First-principles data

At the LDA level, the (110) surface of CsClF [I4/mmm] (12.0 Å film) shows an electron affinity of 3.06 eV.